Simulation summary

With r2SCAN, we obtain for Nb on Ga's site in zinc-blende GaP (F-43m) a distance from the Nb atom to its nearest neighbour, P (charge +2) of 2.41 Å, a displacement of the Nb atom from the lattice site (charge +2) of 0.11 Å, a distance from the Nb atom to its nearest neighbour, P (charge +1) of 2.44 Å, a displacement of the Nb atom from the lattice site (charge +1) of 0.10 Å, a distance from the Nb atom to its nearest neighbour, P (charge 0) of 2.44 Å and a displacement of the Nb atom from the lattice site (charge 0) of 0.06 Å.